[DD-RSH-CAM] Sr2GeSe4 (Ama2), Ge-site Sb: transition level above valence band (+1/0) = 2.29 eV, transition level below conduction band (+1/0) = 1.00 eV, transition level above valence band (0/-1) = 2.50 eV, transition level below conduction band (0/-1) = 0.79 eV